{"compound": "near-interface V_O plus H for Al₂O₃ on As-terminated In₀.₅Ga₀.₅As(001)", "system": "in amorphous Al₂O₃, 1.8 Å from interface 1, where the upper (001) face of In₀.₅Ga₀.₅As, terminated by As, meets Al₂O₃", "method": "TASK", "remark": "one site in one model; a metastable level in HSE06; the same calculation in HSE06 missed its lab check", "+1/0 CTL relative to the In₀.₅Ga₀.₅As VBM [eV]": 0.63, "0/-1 CTL relative to the In₀.₅Ga₀.₅As VBM [eV]": 0.38}